Computed values

Within PBEsol, the (10-10) surface plane of V2W intermetallic (P-3m1) (film 7.3 angstroms in thickness) is found to have a WF of 3.94 eV.